Calculated properties

When a neutral Fe vacancy (site 2 of 2) in MnFe6Ga6 (space group Immm) (26-atom cell) is calculated with HSE, the electronic density of states near the Fermi level (within about 0.4 eV) is 0.284 states/eV per atom, the spin polarization P close to the Fermi level is -36.37 %, the M_tot per cell is 35.12 μ_B and the maximum atom-resolved spin moment is 4.173 μ_B. We ran r²SCAN on the (001) surface of rock-salt InSe (space group Fm-3m) (8.7 Å film) and found that its surface formation energy is 0.26 J m-2.